TlScF4 (space group P4/mmm) (+3% uniaxial strain along [001], other dimensions held) was studied in PBEsol, where its ⟨d$_{NN}$⟩ equals 2.190 Å, its shortest Sc–X distance (X in the first shell) equals 1.995 Å and its maximum first-shell Sc–neighbour separation r$_{max}$ equals 1.998 Å.
Within PBEsol, a sheet of Nb3S4Se2 (remark: doubtful) is found to have a WF of 5.81 eV.
Within HSE06@PBE, InAl$_{5}$As$_{6}$ (space group #156) (sheared by +3.6% between the [1$\bar{1}$00] and [11$\bar{2}$0] axes) is found to have a calculated direct gap E$_{g}$,dir of 1.677 eV.
Within PBE+U, InCr2Fe3O9 (space group Cmcm) is found to have an atomic volume of 11.3 Å3/atom.
B$_{5}$NP$_{4}$ (space group #160) was studied in GFN1-xTB (tight binding), where its bulk modulus equals 185 GPa.
TlInAsCl (space group #69) was studied in PBE, where its mass density equals 5.989 g/cm^3, its ⟨d$_{NN}$⟩ equals 2.847 Å, its length of lattice vector a equals 7.089 Å, its lattice constant b equals 10.99 Å, its c-axis lattice parameter equals 12.23 Å and its average nearest-neighbor distance at the 2-coordinate Cl site equals 2.671 Å.
Within PBEsol, K$_{3}$NaTe$_{2}$O$_{6}$ (space group #147) (biaxial ε$_{∥}$ = -3.6%, (0001) plane) is found to have an atomic volume of 16.9 Å3/atom.
Within PBEsol, SrCaHf$_{2}$O$_{6}$ (space group #99) (remark: doubtful) is found to have a hole effective mass m$_{h}$* harmonically averaged over directions of 1.775 mₑ.
ordered Sn$_{0.2}$Si$_{0.8}$C (space group #156) was studied in PBE, where its second-order elastic constant C$_{13}$ equals 54.83 GPa, its second-order elastic constant C$_{33}$ equals 477.4 GPa and its second-order elastic constant C$_{44}$ equals 124.4 GPa.
A sheet of W2Mo2S5Se3 was studied in GFN1-xTB (tight binding), where its calculated energy band gap equals 1.73 eV.
Within PBE, NbCrFe (space group #8) is found to have a length of lattice vector a of 8.499 Å, a lattice constant b of 4.830 Å, a c-axis lattice parameter of 7.900 Å and a ∠(a, c) of the conventional cell of 90.00 °.
Zn$_{6}$SeTe$_{5}$ (space group #156) (under uniaxial strain of +2% in the [1$\bar{1}$00] direction) was studied in PET-OMAD-S+D3(BJ) (machine-learned potential), where its energy relative to the unstrained structure equals 2.120 meV atom⁻¹ and its applied uniaxial stress (σ > 0 for tension) equals 1.300 GPa.